crystal; symmetry; system; functional; remark; result; expt.
Cd5S4Se; R-3m; (11-20) surface, 3.8 Å film; r2SCAN meta-GGA; -; surface energy 0.51 J/m2; -
orthorhombic TiRuSi; Pnma, no. 62; (010)-oriented surface, 7.9 Å slab; r2SCAN meta-GGA; -; density of states within about 0.2 eV of the Fermi level 0.707 states/eV per atom; -
Ti3Sb; Pm-3m; (111) surface, 7.1 Å film; LDA (VWN)+SOC; -; density of states within about 0.2 eV of the Fermi level 1.457 states/eV per atom; -
La2STe2; Cmc21; (110) surface, 8.7 Å film; revTPSS; -; calculated smallest direct gap 1.407 eV; -
trigonal MgInVCl₆; P312, no. 149; -; PBEsol+DMFT; -; "largest lasting moment of a d shell in the paramagnet 2.852 μB; largest instantaneous moment of a d shell 3.007 μB"; -
tetragonal IrCo₂Ni; P4/mmm, no. 123; Al replacing Co (Al_Co), site fraction 1/16; PBEsol+DMFT; -; "largest lasting moment of a d shell in the paramagnet 0.945 μB; largest instantaneous moment of a d shell 1.686 μB"; -
rhombohedral La₃YZn₃Ga; R3m, no. 160; -; rVV10; doubtful: it includes the strain energy of another functional's geometry; energy of mixing from La4Zn3Ga and Y4Zn3Ga in the R-3m structure 15.34 meV/atom; -
tetragonal RbMg₄Sb₃; P4/mmm, no. 123; neutral Mg vacancy defect (v_Mg), pure-element reservoirs, 32-atom supercell; SevenNet-0 (machine-learned potential); -; formation energy 0.87 eV; -
MgIn₂As₂; -; film, in (10-10) orientation,, thickness: approx. 10 Å, indexing: ordered cell, substitution: Ga for outermost In; WC; doubtful; density of states within about 0.2 eV of the Fermi level 0.579 states/eV per atom; -
Pt3Si; Pnma; Au substituting for Pt (10-fold site), 8.33% Au; r2SCAN meta-GGA; -; "lattice constant a 5.753 Å; lattice constant b 7.511 Å; lattice constant c 5.569 Å; mean distance from the doped site to its 2 nearest neighbours 2.490 Å; change in volume per atom 1.303 %"; -
magnesium metagermanate ilmenite; -; Pb replacing Mg (Pb_Mg), site fraction 1/8; r2SCAN+rVV10; -; substitution energy 6.20 eV; -
Sc2HfIr2; P-3m1; (11-20) surface, 8.9 Å film; HSE06 hybrid DFT; -; calculated band gap 0.00 eV; -
orthorhombic Zr₅Si₂As; Fmmm, no. 69; neutral N interstitial defect (Nᵢ), pure-element reservoirs, 32-atom supercell; HSE06 hybrid DFT; doubtful: it includes the strain energy of another functional's geometry; formation energy -2.51 eV; -
tetragonal SrSnS₂F; P4/nmm, no. 129; (100)-oriented surface, 3.9 Å slab; DFT (PBEsol); -; calculated band gap 0.00 eV; -
K2IrF6; P-3m1; -; r2SCAN meta-GGA; -; "lattice constant a 5.767 Å; lattice constant c 4.585 Å"; a = 5.8, c = 4.63 Å (hexagonal, X-ray powder diffraction)
monoclinic SbSeCl; P2₁/m, no. 11; neutral Se antisite on the Sb site (Se_Sb), calculated in a cell of 24 atoms; rev-vdW-DF2; doubtful: the moment doesn't fit the electron count, so bands are partly filled on this k-mesh; "net spin moment of the cell 0.703 μB; largest spin moment on one atom 0.170 μB"; -
monoclinic BiSb₂GaSe₆; Cm, no. 8; -; rVV10; -; "lattice constant a 19.61 Å; lattice constant b 4.128 Å; lattice constant c 7.003 Å; density 5.848 g/cm³; mean distance to the nearest neighbour 2.690 Å; β of the conventional cell 93.94 °"; -
Ca2Pt3CuAl4; P-4m2; neutral Ca-on-Pt antisite (5-fold site), 30-atom cell; HSE06 hybrid DFT; -; density of states within about 0.4 eV of the Fermi level 0.376 states/eV per atom; -
Zn4STe2Se; Pm; -; LC-ωPBE; doubtful: it includes the strain energy of another functional's geometry; energy of mixing from Zn4STe3 and Zn4SSe3 in the R3m structure 10.54 meV/atom; -
Hf3Zr2C3N2; Cm; -; SCAN+rVV10; doubtful: the k-mesh, or the interpolation on it, may be too coarse; density of states within about 0.4 eV of the Fermi level 0.209 states/eV per atom; -
monoclinic Ba₄Mo₂S₅O₃; C2/m, no. 12; -; SOGGA; -; density of states within about 0.4 eV of the Fermi level 0.452 states/eV per atom; -
trigonal Mg₃AgZn₈; P3m1, no. 156; -; r2SCAN meta-GGA; -; density of states within about 0.4 eV of the Fermi level 0.230 states/eV per atom; -
monoclinic Pt₂NiAgCu₈; P2/m, no. 10; neutral Cu vacancy defect (v_Cu) (site 3 of 5), pure-element reservoirs, 24-atom supercell; r2SCAN meta-GGA; -; formation energy 1.49 eV; -
ScAu2Al; Fm-3m; Ga substituting for Al, 1 in 8; DFT (PBEsol); -; density of states within about 0.4 eV of the Fermi level 0.408 states/eV per atom; -